DFT results

Calculations on triclinic Ba2Sr2Ca3 [No. 2] with r²SCAN yield a rigidity modulus of 7.2 GPa, an E of 18.2 GPa, a transverse contraction ratio of 0.25, a D_calc of 2.57 g cm⁻³, a bulk modulus under hydrostatic loading of 12.3 GPa and an A^U of 3.1.
Calculations on monoclinic CuHg2F8 [No. 12] with r²SCAN yield a Cu-site μ_spin magnitude (incl. SOC) of 0.85 μ_B.